Calculated properties

According to r2SCAN+rVV10 with HSE06 band edges, a substitutional lithium impurity at the strontium site (Li_{Sr}) in orthorhombic inverse perovskite OSiSr3 (8d (0.22, 0.03, 0.72), at the defect's most favourable chemical potentials) has a formation energy with Fermi level at valence band top (charge 0) of 1.01 eV and a formation energy with Fermi level at valence band top (charge -1) of 1.02 eV.

At the DFT (r2SCAN) level, the (010) Fe10Si surface in C2/m, #12 (Fe10Si-terminated, with Fe10Si beneath) shows a work function of 4.8 eV.

At the r2SCAN with HSE06 band edges level, the tantalum self-interstitial (Ta_{i}) in LiNbO3-type lithium metatantalate (in the growth regime where the defect forms most readily) (remark: further charges may be stable) shows a formation energy with Fermi level in mid gap of -4.92 eV.

At the DFT (r2SCAN) level, the (101) B16Co5 surface in Pmma, #51 (B-terminated, with B, Co (out of CoB2), B (out of CoB) and B beneath) shows a work function of 5.1 eV.

According to r2SCAN with HSE06 band edges, N on O's site in inverse spinel Zn2SnO4 in Imma (site 8i at 0.23 0.25 0.0) has a unpaired electrons (charge 0) of 1 and a unpaired electrons (charge -1) of 0.00.

At the r2SCAN+rVV10 level, the (110) Bi2La4Sn surface in I-42d, #122 (terminated by half a layer of Sn, with La beneath) shows a mean surface energy of 1.01 J/m² and a mean tensile surface stress averaged over directions of 0.3 N/m.

According to hybrid DFT (HSE06), vacancy-mediated phosphorus diffusion on the arsenic sublattice in zinc-blende boron monoarsenide in F-43m, #216 (1+ charge state) (remark: r2SCAN's barrier changed by +0.53 eV from the smaller supercell to the larger, so it may not be converged in the cell's size; The final single points moved r2SCAN's barrier by -0.16 eV, so it depends on the k-points, or on which electronic state a run finds; In r2SCAN the search met a form with two or more host atoms on other elements' sites, 4.3 eV under the path's top; In r2SCAN a state with 2 unpaired electrons is lower at the lowest form or the saddle, and no path was calculated in it) has a migration barrier (in all three dimensions) of 5.72 eV.

At the DFT (r2SCAN) level, a (101) slab of hafnium zirconate (HfZrO4) in I4_1md, #109 (terminated by 2 O, with 2 O and HfZr3 beneath and, on the other side, terminated by 2 O, with 2 O and Hf3Zr beneath) shows a mean surface energy of 1.31 J/m², a filled surface states above valence top of 0.53 eV and a mean tensile surface stress averaged over directions of 4.8 N/m.

According to r2SCAN+rVV10, the (100) cubic rubidium lead trichloride surface (RbCl-terminated, with PbCl2 beneath and, on the other side, PbCl2-terminated, with RbCl beneath) has a mean tensile surface stress averaged over directions of 0.1 N/m.

At the r2SCAN+U+rVV10 level, the (10-11) surface of CsNiBr3 in P63/mmc (ending in 0.5 Br (out of 2 Br) over half a plane of Ni, 1.5 Br (out of 2 Br) and CsBr) shows a moment within spheres of topmost atoms (Ni) of 1.63 μB.

At the r2SCAN+U level, a (100) slab of nickel(II) niobate (NiNb2O6) in P4_2/mnm, #136 (terminated by 3 O, with NiNb2 beneath, from the bulk band edges) shows an ionization potential of 8.1 eV.

According to hybrid DFT (HSE06), a substitutional praseodymium impurity at the zinc site (Pr_{Zn}) in Se4TeZn5 in I-4m2, #119 (reduced coordinates (0, 0, 0.4), position 4e) (remark: 4f levels left out) has a transition level above valence band (+1/0) of 2.05 eV and a transition level below conduction band (+1/0) of 0.02 eV.

At the r2SCAN with HSE06 band edges level, a substitutional dysprosium impurity at the potassium site (Dy_{K}) in β-potassium tetrahydridoborate shows a zero phonon line (hole capture at charge +1) of 4.75 eV, a relaxation energy (hole capture at charge +1) of 0.74 eV, a mean phonon energy (hole capture at charge +1) of 74 meV, a lower bound on the Huang Rhys factor (hole capture at charge +1) of 10.0, a classical barrier to nonradiative capture (hole capture at charge +1) of 5.44 eV and an emission peak if radiative (hole capture at charge +1) of 4.01 eV.

According to DFT (r2SCAN), the (010) CuMg4O5 surface in C2/m, #12 (CuMg4O5-terminated, with CuMg4O5 beneath) has a moment within spheres of topmost atoms (Cu) of 0.64 μB.

According to DFT (r2SCAN), the (10-11) Ca2Ir3Mn surface in R-3m, #166 (Ir-terminated, with Ca beneath) has a work function of 3.1 eV.

According to r2SCAN with HSE06 band edges, P vacancy in IrPTe in Pbca (remark: further charges may be stable) has a unpaired electrons (charge +1) of 0.00 and a unpaired electrons (charge 0) of 1.

At the DD-RSH-CAM level, an oxygen vacancy defect (Vac_{O}) in lutetium molybdate (Lu2Mo3O12) in Pbcn, #60 (8d: 0.24, 0.32, 0.48) shows a transition level above valence band (+2/+1) of 4.91 eV, a transition level below conduction band (+2/+1) of 3.02 eV, a transition level above valence band (+1/0) of 5.41 eV, a transition level below conduction band (+1/0) of 2.52 eV, a transition level above valence band (0/-1) of 7.86 eV and a transition level below conduction band (0/-1) of 0.07 eV.

At the DFT (r2SCAN) level, the (110) surface of KCuO2 in Cmcm (ending in K over 2 O, from the bulk band edges) shows an electron affinity of 2.6 eV.

According to r2SCAN with HSE06 band edges, an oxygen vacancy defect (Vac_{O}) in KNaNdO5Ta in P4/nmm, #129 (crystallographic position 8j, x/a = 0.02, y/b = 0.02, z/c = 0.67) (remark: further charges may be stable) has an emission width at 300 K (hole capture at charge +1) of 0.80 eV.

At the DFT (r2SCAN) level, the (0001) surface of BaAg6F12 in R-3m (ending in BaAg6F12 over BaAg6F12) shows a surface energy of 0.2 J/m2.

At the r2SCAN+rVV10 with HSE06 band edges level, a substitutional nickel impurity at the mercury site (Ni_{Hg}) in α-mercury(II) sulfide (in the growth regime where the defect forms most readily) shows a formation energy with Fermi level in mid gap of 0.92 eV.

At the r2SCAN with HSE06 band edges level, the oxygen self-interstitial (O_{i}) in CaO3Sr2 in P-3m1, #164 (in the growth regime where the defect forms most readily) shows a formation energy with Fermi level in mid gap of 1.87 eV.

According to r2SCAN+rVV10, the (001) surface of ScSe5 in Cmcm (ending in Se over Se and ScSe) has a work function of 4.7 eV.

At the hybrid DFT (HSE06) level, the (01-12) Na2O11Ta4 surface in R-3c, #167 (terminated by Na0.5O (out of NaO), with TaO beneath, from the bulk band edges) shows an ionization potential of 8.1 eV.

At the hybrid DFT (HSE06) level, a substitutional fluorine impurity at the oxygen site (F_{O}) in caesium peroxide (Cs2O2) in Immm, #71 (remark: further charges may be stable) shows a transition level above valence band (0/-1) of 1.22 eV and a transition level below conduction band (0/-1) of 2.01 eV.

According to hybrid DFT (HSE06), the (001) La2O2S3Sn surface in Pnma, #62 (terminated by half a layer of La4S6, with Sn beneath, from the bulk band edges) has an electron affinity of 2.6 eV.

At the DD-RSH-CAM level, a substitutional fluorine impurity at the oxygen site (F_{O}) in dilead trioxide (Pb2O3) in P2_1/c, #14 (reduced coordinates (0.37, 0.13, 0.76), position 4e) shows a transition level above valence band (+1/-1) of 1.86 eV and a transition level below conduction band (+1/-1) of 0.55 eV.

At the r2SCAN with HSE06 band edges level, K vacancy in KSc2F7 in Cmmm (remark: further charges may be stable) shows a zero phonon line (electron capture at charge 0) of 5.80 eV, a relaxation energy (electron capture at charge 0) of 2.63 eV, a mean phonon energy (electron capture at charge 0) of 60 meV, a lower bound on the Huang Rhys factor (electron capture at charge 0) of 43.9, a classical barrier to nonradiative capture (electron capture at charge 0) of 0.96 eV and an emission peak if radiative (electron capture at charge 0) of 3.17 eV.

At the DFT (r2SCAN) level, the vacancy–vacancy complex (Vac_{Si}–Vac_{Si}) in 4H-carborundum in P6_3mc, #186 (remark: v_Si–v_Si(-1) can rearrange into a lower defect; the host may rearrange around v_Si–v_Si(-1); v_Si can rearrange into a lower defect) shows a binding energy (positive if they attract) (v_Si(-1) + v_Si(0) → v_Si–v_Si(-1)) of -0.24 eV.

At the DFT (r2SCAN) level, the (100) Ge3O8Zn2 surface in C2/m, #12 (Zn-terminated, with 4 O beneath, from the bulk band edges) shows an ionization potential of 6.6 eV.

According to r2SCAN with HSE06 band edges, a substitutional manganese impurity at the gallium site (Mn_{Ga}) in Ga3O14SbSi2Sr3 in P321, #150 (remark: further charges may be stable) has a zero phonon line (electron capture at charge +1) of 2.90 eV, a relaxation energy (electron capture at charge +1) of 1.42 eV, a mean phonon energy (electron capture at charge +1) of 79 meV, a lower bound on the Huang Rhys factor (electron capture at charge +1) of 17.9, a classical barrier to nonradiative capture (electron capture at charge +1) of 0.39 eV and an emission peak if radiative (electron capture at charge +1) of 1.48 eV.

At the r2SCAN+rVV10 with HSE06 band edges level, the selenium self-interstitial (Se_{i}) in 1T-stannic selenide in P-3m1, #164 (in the growth regime where the defect forms most readily) shows a formation energy with Fermi level in mid gap of 1.06 eV.